Formula, Space group, Functional, Remark, Static dielectric constant ε0
RbCsBr₂F₂, Cmcm, DFT (PBEsol), -, 10
SrMg2F6, P-31m, DFT (PBEsol), -, 6
PbZrSr₂O₆, R3, DFT (PBEsol), -, 37
ScLuCF₂, C2/m, DFT (PBEsol), doubtful, 28
BiAgF₄, P4/mmm, DFT (PBEsol), -, 26
Ga₆AsN₅, P31m, DFT (PBEsol), doubtful, 13
HgRbBr₃, C2/m, DFT (PBEsol), -, 7